DFT results

compound, symmetry, system, functional, remark, result
SnSSe, -, "two-dimensional crystal, +2.4% uniaxial strain along the shortest lattice vector", MACE-MPA-0+D3(BJ) (machine-learned potential), -, "energy relative to the unstrained cell 3.969 meV/atom; uniaxial stress, positive in tension 1.279 N/m"
HfZr2Ti2N5, R3m, -1.5% biaxial strain in the (0001) plane, PBEsol, doubtful, energy relative to the unstrained cell 7.807 meV/atom
La2Al3In, Pmm2, +1% biaxial strain in the (001) plane, PET-OMAD-S (machine-learned potential), -, "energy relative to the unstrained cell 1.422 meV/atom; mean in-plane stress, positive in tension 0.905 GPa"
CuPt-ordered In2SbAs, R3m, +2.4% biaxial strain in the (0001) plane, PET-OMat-S (machine-learned potential), -, "energy relative to the unstrained cell 10.63 meV/atom; mean in-plane stress, positive in tension 2.025 GPa"
Ga2AlAsSb2, Imm2, -3% biaxial strain in the (001) plane, PBE, -, "energy relative to the unstrained cell 14.85 meV/atom; mean in-plane stress, positive in tension -2.888 GPa"
Na3Cl2Br, "I4/mmm, no. 139", "+3% biaxial strain in (110), no Poisson relaxation", PBE, -, "energy relative to the unstrained cell 5.498 meV/atom; mean in-plane stress, positive in tension 1.321 GPa"
PtNa2, "P63/mmc, no. 194", "(10-10) biaxial strain, ε = +0.5%", MACE-MPA-0 (machine-learned potential), -, "energy relative to the unstrained cell 0.079 meV/atom; mean in-plane stress, positive in tension 0.121 GPa"
cubic TiBaO3, -, uniaxial strain ε = -3.6% along [110], PET-OMat-S (machine-learned potential), -, "energy relative to the unstrained cell 15.07 meV/atom; uniaxial stress, positive in tension -10.45 GPa"
TiCuO2, "R-3m, no. 166", "(0001) biaxial strain, ε = +4.5%", PET-OMat-S (machine-learned potential), -, "energy relative to the unstrained cell 21.62 meV/atom; mean in-plane stress, positive in tension 6.210 GPa"
ordered Ge0.9Si0.1, "R3m, no. 160", "-3.6% biaxial strain in (0001), no Poisson relaxation", PET-OMAD-S (machine-learned potential), -, "energy relative to the unstrained cell 33.30 meV/atom; mean in-plane stress, positive in tension -7.141 GPa"
NiPtCoFe5, "P4/mmm, no. 123", uniaxial strain ε = -0.8% along [010], MACE-MPA-0 (machine-learned potential), -, "energy relative to the unstrained cell 0.215 meV/atom; uniaxial stress, positive in tension -0.690 GPa"
Zn2MgO3, "C2/m, no. 12", uniaxial strain ε = +0.8% along [100], PET-OMat-S (machine-learned potential), -, "energy relative to the unstrained cell 0.362 meV/atom; uniaxial stress, positive in tension 1.490 GPa"
NbTiHfN3, "I4mm, no. 107", "uniaxial ε_[110] = +1%, ε_⊥ = 0", SevenNet-l3i5 (machine-learned potential), -, "energy relative to the unstrained cell 1.661 meV/atom; uniaxial stress, positive in tension 4.790 GPa"
InAl3AsBi3, "Cm, no. 8", "(001) biaxial strain, ε = +1.2%", r2SCAN, -, "energy relative to the unstrained cell 2.298 meV/atom; mean in-plane stress, positive in tension 0.973 GPa"
Cs2SiSe3, "C2/m, no. 12", "+1.8% shear, axes [001] and [010]", SevenNet-l3i5 (machine-learned potential), -, energy relative to the unstrained cell 0.044 meV/atom; shear stress 0.019 GPa
Ga2InN3, "P3m1, no. 156", "(0001) biaxial strain, ε = -1%", GFN1-xTB (tight binding), -, "energy relative to the unstrained cell 1.617 meV/atom; mean in-plane stress, positive in tension -1.847 GPa"